Si–N bond cleavage in Si(NH₂)₂F-NH₂ (silicon nitride cluster model) via acid hydrolysis with aqueous H₃O⁺, 3 additional explicit water molecules, 1 M etchant, associative mechanism | ωB97M-V/C-PCM//B3LYP-D4 (remark: this method missed its lab check) | relative Gibbs energy of intermediate 5 (adduct, 25 °C, separated reactants = 0): -49.5 kJ mol⁻¹ | Gibbs energy at 25 °C of transition state 5 (3 hydrogen transfers) with respect to the infinitely separated reactants: -35.0 kJ mol⁻¹ | free energy of the sixth intermediate, an adduct, with respect to the isolated reactants at 25 °C: -129.7 kJ mol⁻¹ | ΔG(isolated reactants → TS6) at 25 °C with the Si-N bond breaking in TS6: -91.1 kJ mol⁻¹ | relative Gibbs energy of the post-reaction complex (25 °C, separated reactants as zero): -129.2 kJ mol⁻¹